Simulation summary

| compound | space group | functional | average energy of the polar longitudinal-optic modes [meV] |
|---|---|---|---|
| Na5Zr2F13 | C2/m | r²SCAN | 47 |
| Li₂CaGeO₄ | I4̄2m | r²SCAN | 69 |
| cubic perovskite KMgH₃ | - | r²SCAN | 127 |
| SrCu₂GeSe₄ | Ama2 | r²SCAN | 20 |
| monoclinic GaTe | C2/m | r2SCAN+rVV10 and r2SCAN | 23 |
| Ba2H3Br | P-3m1 | r²SCAN | 69 |
| Ga5O7(OH) | P63mc | r²SCAN | 78 |
| defect chalcopyrite CdGa₂S₄ | - | r²SCAN | 36 |
| Ca6ZrSe8 | Fm-3m | r2SCAN+rVV10 and r2SCAN | 32 |
| chalcopyrite BeSnAs₂ | I4̄2d | r²SCAN | 30 |
| AgTaF₆ | P3̄1c | r²SCAN | 35 |
| RhSeF | P3m1 | r2SCAN+rVV10 and r2SCAN | 35 |
| Ag₂MgSiS₄ | I4̄2m | r²SCAN | 43 |
| Ca₃TeS₂ | P3̄m1 | r2SCAN+rVV10 and r2SCAN | 38 |
| BaMg2BiSb | P3m1 | r2SCAN+rVV10 and r2SCAN | 21 |
| Ca₅P₃H | P6₃/mcm | r²SCAN | 33 |